DFT results

Compound & Symmetry & Case & Functional & Result \\
\hline
Cr1 Ge1 O6 Pt1 & P4$_2$nm, tetragonal & - & r2SCAN with spin–orbit coupling & anisotropy constant K -0.27 MJ/m³; E$_{MCA}$ -0.15 meV per magnetic atom \\
Au1 In1 La3 Mg2 Pt2 & Amm2, orthorhombic & 197Au Mössbauer effect & r2SCAN & Au Mössbauer ΔE$_Q$ -0.64 mm/s; EFG V$_{zz}$ (Au) -5.87 ×10²¹ V/m²; asymmetry parameter η of the Au EFG tensor 0.37 \\